{"formula": "ScTiP2", "sg": "P4/mmm", "xc": "PET-OMAD-S (machine-learned potential)", "remark": "without LO-TO splitting", "highest Γ-point phonon frequency [1/cm]": 414}